When the gas-phase dissociative ionization e⁻ + SiH3Ph → SiH2Ph⁺ + H + 2 e⁻ is calculated with ωB97M-V//ωB97X-D3(BJ) (remark: not checked against measurements), the thermochemical threshold at 0 K is 10.53 eV. We ran r²SCAN-D4//ωB97X-D3(BJ) on the gas-phase dissociative electron attachment e⁻ + isoprene → CH2CHCCH2⁻ + CH3 (parent molecule: 2-methyl-1,3-butadiene) (remark: not checked against measurements) and found that its thermochemical threshold at 0 K is 2.90 eV.